individual Ir adatom at the Au(111) B-step with triangular microfacets; r²SCAN+rVV10 (remark: this method missed its lab check on barriers; the adatom is metastable, as it's lower once it enters or rearranges the surface; functionals disagree on its spin); upper-terrace diffusion barrier (hopping) 0.146 eV; energy barrier for hops parallel to the step, at its lower edge 0.556 eV; barrier for adatom descent by rolling over the step edge, from the upper-edge site 0.552 eV; additional step-edge barrier for hopping down, taken as descent saddle energy minus terrace saddle energy 0.242 eV; E$_a$ for step descent by exchange (initial state at the upper step edge) 0.033 eV; E$_{ES}$ (exchange), descent saddle relative to terrace saddle -0.277 eV
isolated Ni adatom at the A step of stepped Rh(111) (square microfacet); RPBE (remark: the same calculation in r2SCAN+rVV10 missed its lab check on barriers); upper-terrace diffusion barrier (hopping) 0.144 eV; energy barrier for hops parallel to the step, at its lower edge 0.564 eV; barrier for adatom descent by rolling over the step edge, from the upper-edge site 0.446 eV; additional step-edge barrier for hopping down, taken as descent saddle energy minus terrace saddle energy 0.344 eV; E$_a$ for step descent by exchange (initial state at the upper step edge) 0.560 eV; E$_{ES}$ (exchange), descent saddle relative to terrace saddle 0.459 eV
isolated Mn adatom at the A step of stepped Al(111) (square microfacet); r²SCAN+rVV10 (remark: this method missed its lab check on barriers; the adatom is metastable, as it's lower once it enters or rearranges the surface); upper-terrace diffusion barrier (hopping) 0.025 eV; energy barrier for hops parallel to the step, at its lower edge 0.399 eV; barrier for adatom descent by rolling over the step edge, from the upper-edge site 0.385 eV; additional step-edge barrier for hopping down, taken as descent saddle energy minus terrace saddle energy 0.283 eV; E$_a$ for step descent by exchange (initial state at the upper step edge) 0.021 eV; E$_{ES}$ (exchange), descent saddle relative to terrace saddle -0.080 eV
a single Hf adatom at a close-packed step of Mo(110); RPBE (remark: the same calculation in r2SCAN+rVV10 missed its lab check on barriers); upper-terrace diffusion barrier (hopping) 0.322 eV; energy barrier for hops parallel to the step, at its lower edge 0.496 eV; barrier for adatom descent by rolling over the step edge, from the upper-edge site 1.369 eV; additional step-edge barrier for hopping down, taken as descent saddle energy minus terrace saddle energy 1.373 eV; E$_a$ for step descent by exchange (initial state at the upper step edge) 0.909 eV; E$_{ES}$ (exchange), descent saddle relative to terrace saddle 0.913 eV
a single Ti adatom at an A step (with a square microfacet) of Pd(111); r²SCAN+rVV10 (remark: this method missed its lab check on barriers; the adatom is metastable, as it's lower once it enters or rearranges the surface; the slab's magnetism may be an artefact); upper-terrace diffusion barrier (hopping) 0.091 eV; energy barrier for hops parallel to the step, at its lower edge 0.652 eV; barrier for adatom descent by rolling over the step edge, from the upper-edge site 1.271 eV; additional step-edge barrier for hopping down, taken as descent saddle energy minus terrace saddle energy 1.180 eV; E$_a$ for step descent by exchange (initial state at the upper step edge) 0.269 eV; E$_{ES}$ (exchange), descent saddle relative to terrace saddle 0.178 eV
a single Pt adatom at an A step (with a square microfacet) of Ti(0001); r²SCAN+rVV10 (remark: this method missed its lab check on barriers; the search for paths was incomplete); upper-terrace diffusion barrier (hopping) 0.197 eV; energy barrier for hops parallel to the step, at its lower edge 0.489 eV; barrier for adatom descent by rolling over the step edge, from the upper-edge site 1.263 eV; additional step-edge barrier for hopping down, taken as descent saddle energy minus terrace saddle energy 1.003 eV; E$_a$ for step descent by exchange (initial state at the upper step edge) 0.316 eV; E$_{ES}$ (exchange), descent saddle relative to terrace saddle 0.056 eV
a single Co adatom at a close-packed step of Pt(100); RPBE (remark: the same calculation in r2SCAN+rVV10 missed its lab check on barriers); upper-terrace diffusion barrier (hopping) 0.959 eV; energy barrier for hops parallel to the step, at its lower edge 0.695 eV; barrier for adatom descent by rolling over the step edge, from the upper-edge site 0.956 eV; additional step-edge barrier for hopping down, taken as descent saddle energy minus terrace saddle energy 0.098 eV; E$_a$ for step descent by exchange (initial state at the upper step edge) 0.636 eV; E$_{ES}$ (exchange), descent saddle relative to terrace saddle -0.222 eV
single Zr adatom at a close-packed step on vicinal V(110); RPBE (remark: the same calculation in r2SCAN+rVV10 missed its lab check on barriers); upper-terrace diffusion barrier (hopping) 0.118 eV; barrier for adatom descent by rolling over the step edge, from the upper-edge site 1.250 eV; additional step-edge barrier for hopping down, taken as descent saddle energy minus terrace saddle energy 1.318 eV; E$_a$ for step descent by exchange (initial state at the upper step edge) 0.365 eV; E$_{ES}$ (exchange), descent saddle relative to terrace saddle 0.433 eV
single Mg adatom at a close-packed step on vicinal Ta(110); r²SCAN+rVV10 (remark: this method missed its lab check on barriers; the program warned about an electronic state; the slab's magnetism may be an artefact); upper-terrace diffusion barrier (hopping) 0.113 eV; additional step-edge barrier for hopping down, taken as descent saddle energy minus terrace saddle energy 0.585 eV